With DFT (r2SCAN), we obtain for Pb7 Si1 (R3m) a density of 7.886 g cm⁻³, a nearest-neighbor distance averaged over all atoms of 2.886 Å, a cell parameter a of 4.782 Å, a c-axis lattice parameter of 47.16 Å and an average Pb-site bond length (4 nearest neighbors) of 2.958 Å. With DFT (r2SCAN), we obtain for Al1 Fe2 Mn1 (Fm-3m) (remark: not the ground state) a density of 6.469 g cm⁻³, a nearest-neighbor distance averaged over all atoms of 2.527 Å, a cell parameter a of 5.836 Å and an average Al-site bond length (8 nearest neighbors) of 2.527 Å. Measurements on it find a = 5.816 Å (L21, 298 K). With DFT (r2SCAN), we obtain for C1 Hf2 N2 Ti2 (Imm2) a density of 9.438 g cm⁻³, a nearest-neighbor distance averaged over all atoms of 2.136 Å, a cell parameter a of 4.303 Å, a lattice parameter b of 4.524 Å, a c-axis lattice parameter of 8.906 Å and an average distance from the Ti site to the atoms in its nearest-neighbour shell of 2.180 Å. With DFT (r2SCAN), we obtain for Pb3 Pt4 Si1 Ti4 (Pmm2) a density of 11.36 g cm⁻³, a nearest-neighbor distance averaged over all atoms of 2.588 Å, a cell parameter a of 4.343 Å, a lattice parameter b of 8.802 Å, a c-axis lattice parameter of 6.199 Å and an average Pb-site bond length (4 nearest neighbors) of 2.739 Å. Calculations on In1 N4 Sc2 Y1 (Cmmm) with DFT (r2SCAN) yield a density of 5.755 g cm⁻³, a nearest-neighbor distance averaged over all atoms of 2.315 Å, a cell parameter a of 6.519 Å, a lattice parameter b of 9.379 Å, a c-axis lattice parameter of 3.300 Å and an average Y-site bond length (6 nearest neighbors) of 2.334 Å. With DFT-PBEsol, we obtain for Hf1 Ir1 Rh1 Sn1 (F-43m) a density of 14.67 g cm⁻³, a nearest-neighbor distance averaged over all atoms of 2.792 Å, a cell parameter a of 6.449 Å and an average Ir-site bond length (8 nearest neighbors) of 2.792 Å. With DFT (r2SCAN), we obtain for Nb2 Pd1 (P4/nmm) a density of 9.512 g cm⁻³, a nearest-neighbor distance averaged over all atoms of 2.751 Å, a cell parameter a of 3.303 Å, a c-axis lattice parameter of 9.351 Å and an average Nb-site bond length (8 nearest neighbors) of 2.829 Å. Calculations on Co1 Mo1 Pb1 Rh5 (Pmmm) with DFT (r2SCAN) yield a density of 12.57 g cm⁻³, a nearest-neighbor distance averaged over all atoms of 2.650 Å, a cell parameter a of 3.796 Å, a lattice parameter b of 5.480 Å, a c-axis lattice parameter of 5.566 Å and an average Pb-site bond length (12 nearest neighbors) of 2.783 Å. With DFT (r2SCAN), we obtain for Ag4 Al1 Ta1 (F-43m) a density of 9.992 g cm⁻³, a nearest-neighbor distance averaged over all atoms of 2.808 Å, a cell parameter a of 7.519 Å and an average Ag-site bond length (6 nearest neighbors) of 2.658 Å. With DFT-PBEsol, we obtain for B4 Co1 Cu3 Pr2 (C222) a density of 7.683 g cm⁻³, a nearest-neighbor distance averaged over all atoms of 2.190 Å, a cell parameter a of 4.982 Å, a lattice parameter b of 9.994 Å, a c-axis lattice parameter of 4.988 Å and an average bond length from Co to its 4 closest atoms of 1.992 Å. Calculations on Li2CaOTe (P4/mmm) with hybrid DFT (HSE06) yield a density of 3.767 g cm⁻³, a nearest-neighbor distance averaged over all atoms of 2.382 Å, a cell parameter a of 4.359 Å, a c-axis lattice parameter of 4.584 Å and an average Te-site bond length (12 nearest neighbors) of 3.136 Å. With DFT (r2SCAN), we obtain for Co3 Hf1 (Pm-3m) a density of 11.61 g cm⁻³, a nearest-neighbor distance averaged over all atoms of 2.619 Å, a cell parameter a of 3.705 Å and an average Co-site bond length (12 nearest neighbors) of 2.619 Å. Calculations on C2 N2 Nb3 V1 (R-3m) with DFT (r2SCAN) yield a density of 7.556 g cm⁻³, a nearest-neighbor distance averaged over all atoms of 2.168 Å, a cell parameter a of 3.104 Å, a c-axis lattice parameter of 30.17 Å and an average Nb-site bond length (6 nearest neighbors) of 2.215 Å. Calculations on SrLa2ZrO6 (R-3) with DFT (r2SCAN) yield a density of 5.723 g cm⁻³, a nearest-neighbor distance averaged over all atoms of 2.197 Å, a cell parameter a of 6.144 Å, a c-axis lattice parameter of 14.72 Å and an average Zr-site bond length (6 nearest neighbors) of 2.111 Å. Calculations on K1 Na2 Rb1 S2 (P4mm) with hybrid DFT (HSE06) yield a density of 2.397 g cm⁻³, a nearest-neighbor distance averaged over all atoms of 2.970 Å, a cell parameter a of 4.651 Å, a c-axis lattice parameter of 7.514 Å and an average K-site bond length (9 nearest neighbors) of 3.465 Å. Calculations on C2 La2 O1 S1 (Cm) with DFT (r2SCAN) yield a density of 4.588 g cm⁻³, a nearest-neighbor distance averaged over all atoms of 2.126 Å, an average bond length from O to its 4 closest atoms of 2.574 Å and an average bond length from S to its 4 closest atoms of 2.852 Å. Calculations on AgCuAl2 (Cmme) with DFT (r2SCAN) yield a density of 6.311 g cm⁻³, a nearest-neighbor distance averaged over all atoms of 2.635 Å, a cell parameter a of 5.721 Å, a lattice parameter b of 7.733 Å, a c-axis lattice parameter of 5.362 Å and an average Ag-site bond length (14 nearest neighbors) of 2.916 Å. Calculations on As6 Ga5 In1 (P3m1) with DFT (r2SCAN) yield a density of 5.337 g cm⁻³, a nearest-neighbor distance averaged over all atoms of 2.462 Å, a cell parameter a of 4.058 Å, a c-axis lattice parameter of 19.92 Å and an average As-site bond length (4 nearest neighbors) of 2.488 Å. With DFT-PBEsol, we obtain for B1 K1 O2 (C2/m) a density of 2.664 g cm⁻³, a nearest-neighbor distance averaged over all atoms of 1.793 Å, a cell parameter a of 10.50 Å, a lattice parameter b of 3.996 Å, a c-axis lattice parameter of 5.523 Å and a cell angle beta (conventional cell) of 118.2 degrees. When B1 K1 O2 (R-3c) is measured, the density is 2.3 g/cm³ (298 K). With DFT (r2SCAN), we obtain for Cs1 Na1 Nb2 O6 (Pm) a density of 4.713 g cm⁻³, a nearest-neighbor distance averaged over all atoms of 2.043 Å, a cell parameter a of 5.305 Å, a lattice parameter b of 3.799 Å, a c-axis lattice parameter of 7.652 Å and a cell angle beta (conventional cell) of 90.00 degrees. Calculations on Ge1 Mg1 S3 (R-3) with hybrid DFT (HSE06) yield a density of 3.397 g cm⁻³, a nearest-neighbor distance averaged over all atoms of 2.407 Å, a cell parameter a of 6.171 Å, a c-axis lattice parameter of 17.17 Å and an average S-site bond length (4 nearest neighbors) of 2.495 Å. With DFT (r2SCAN), we obtain for Nb3Mo2Ru (P4/mmm) a density of 9.647 g cm⁻³, a nearest-neighbor distance averaged over all atoms of 2.763 Å, a cell parameter a of 3.197 Å, a c-axis lattice parameter of 9.628 Å and an average Nb-site bond length (8 nearest neighbors) of 2.772 Å. With DFT (r2SCAN), we obtain for I6 In1 Lu1 Rb2 (Fm-3m) a density of 4.143 g cm⁻³, a nearest-neighbor distance averaged over all atoms of 3.289 Å, a cell parameter a of 12.51 Å and an average bond length from Rb to its 12 closest atoms of 4.427 Å. With r²SCAN+D3(BJ), we obtain for Bi1 In1 Se1 Sn1 (P3m1) a density of 6.516 g cm⁻³, a nearest-neighbor distance averaged over all atoms of 2.780 Å, a cell parameter a of 4.326 Å, a c-axis lattice parameter of 8.200 Å and an average Bi-site bond length (3 nearest neighbors) of 2.874 Å. Calculations on In1 Pd3 (Pm-3m) (+2% uniaxial deformation along [001]) with DFT (r2SCAN) yield a density of 11.25 g cm⁻³, a nearest-neighbor distance averaged over all atoms of 2.803 Å, a shortest In nearest-neighbour distance of 2.803 Å, a distance from indium to the furthest atom in its first coordination sphere of 2.844 Å and a ⟨ε⊥⟩ of -0.867 %. Calculations on Se3 Sn2 Te1 Zn2 (C2) with DFT-PBEsol yield a density of 5.907 g cm⁻³, a nearest-neighbor distance averaged over all atoms of 2.575 Å, a cell parameter a of 13.25 Å, a lattice parameter b of 4.676 Å, a c-axis lattice parameter of 6.886 Å and a cell angle beta (conventional cell) of 105.1 degrees. Calculations on CoB (I41/amd) with DFT (r2SCAN) yield a density of 7.578 g cm⁻³, a nearest-neighbor distance averaged over all atoms of 1.920 Å, a cell parameter a of 2.930 Å, a c-axis lattice parameter of 14.24 Å and a shortest Co–X distance (X any atom) of 2.039 Å. In the lab, CoB (orthorhombic, Pnma) shows a density of 7.25 g/cm³. With DFT (r2SCAN), we obtain for Br3 Cl1 Cu2 K1 Tl1 (P1) a density of 4.493 g cm⁻³, a nearest-neighbor distance averaged over all atoms of 2.450 Å, a cell parameter a of 6.756 Å, a lattice parameter b of 6.756 Å, a c-axis lattice parameter of 6.759 Å and a mean nearest-neighbour distance of Cl of 2.127 Å. Calculations on Cd3 Mg1 S4 (C2/m) with DFT (r2SCAN) yield a density of 5.168 g cm⁻³, a nearest-neighbor distance averaged over all atoms of 2.671 Å, a cell parameter a of 12.66 Å, a lattice parameter b of 3.815 Å, a c-axis lattice parameter of 6.616 Å and a cell angle beta (conventional cell) of 100.0 degrees. Calculations on Al1 Ga3 P4 (P3m1) with DFT (r2SCAN) yield a density of 3.674 g cm⁻³, a nearest-neighbor distance averaged over all atoms of 2.361 Å, a cell parameter a of 3.848 Å, a c-axis lattice parameter of 12.69 Å and an average Al-site bond length (4 nearest neighbors) of 2.365 Å. Calculations on Ge2 Pb5 S5 Se2 (R3m) with hybrid DFT (HSE06) yield a density of 6.942 g cm⁻³, a nearest-neighbor distance averaged over all atoms of 2.826 Å, a cell parameter a of 4.134 Å, a c-axis lattice parameter of 72.72 Å and an average Ge-site bond length (6 nearest neighbors) of 2.856 Å. Calculations on C5 Nb2 Si2 Ti1 (P3m1) with DFT (r2SCAN) yield a density of 4.684 g cm⁻³, a nearest-neighbor distance averaged over all atoms of 1.977 Å, a cell parameter a of 3.240 Å, a c-axis lattice parameter of 13.64 Å and an average Ti-site bond length (4 nearest neighbors) of 2.022 Å.